Computed values

PBE+U predicts that Al4In4Mn4Gd (I4/mmm) has a theoretical gap between filled and empty bands at the mesh's k-points, which can be wider than the band gap (0 if under 0.1 eV) of 0.00 eV.

PBE predicts that Co4InP10 (R3m) has a theoretical gap between filled and empty bands at the mesh's k-points, which can be wider than the band gap (0 if under 0.1 eV) of 0.00 eV.

r²SCAN predicts that CsCdVF6 (Imma) has a theoretical gap between filled and empty bands at the mesh's k-points, which can be wider than the band gap (0 if under 0.1 eV) of 1.13 eV.

PBE+U predicts that Eu4LuMg24 (I-43m) has a theoretical gap between filled and empty bands at the mesh's k-points, which can be wider than the band gap (0 if under 0.1 eV) of 0.00 eV.

PBE gives Al3CoPr5Nd3 (P63mc) (remark: 4f levels left out) a theoretical gap between filled and empty bands at the mesh's k-points, which can be wider than the band gap (0 if under 0.1 eV) of 0.00 eV.

PBE+U predicts that VKCsF5 (C2/m) has a theoretical gap between filled and empty bands at the mesh's k-points, which can be wider than the band gap (0 if under 0.1 eV) of 2.63 eV.

PBE+U gives CrPb3Ba4O12 (P2/m) a theoretical gap between filled and empty bands at the mesh's k-points, which can be wider than the band gap (0 if under 0.1 eV) of 0.28 eV.

PBE+U predicts that Ag5Sc5Gd4Ge8 (Immm) has a theoretical gap between filled and empty bands at the mesh's k-points, which can be wider than the band gap (0 if under 0.1 eV) of 0.00 eV.

PBE+U gives Mn2Tb2BaO7 (C2/m) (remark: 4f levels left out) a theoretical gap between filled and empty bands at the mesh's k-points, which can be wider than the band gap (0 if under 0.1 eV) of 0.00 eV.

r²SCAN predicts that VRbCs2F7 (P4/mbm) has a theoretical gap between filled and empty bands at the mesh's k-points, which can be wider than the band gap (0 if under 0.1 eV) of 0.78 eV.

PBE predicts that Mo2Ni6P3 (Pmmn) has a theoretical gap between filled and empty bands at the mesh's k-points, which can be wider than the band gap (0 if under 0.1 eV) of 0.00 eV.

PBE+U predicts that Mn3Li5P4O16 (Pm) has a theoretical gap between filled and empty bands at the mesh's k-points, which can be wider than the band gap (0 if under 0.1 eV) of 0.00 eV.